MgCd2SSe2 in No. 36 by DFT (r2SCAN) → directionally averaged hole effective mass (harmonic mean) 0.482 m₀